Simulation summary

Q: What does HSE06 give for C on Si's site next to interstitial Co in diamond cubic Si (Fd-3m) (charge 0, spin 1/2, about C2v symmetry, nucleus: Si with 4 Si at 2.35 to 2.46 Å and 1 Co at 2.66 Å, 2.66 Å from the atom with the most spin, mean of 4 alike) (remark: rough, as it's sensitive to the k-mesh; the isotropic part lacks core polarization)?
A: The principal ²⁹Si hyperfine value (smallest in size) is -3.26 MHz, the principal ²⁹Si hyperfine value (middle in size) is -8.29 MHz and the principal ²⁹Si hyperfine value (largest in size) is -9.68 MHz.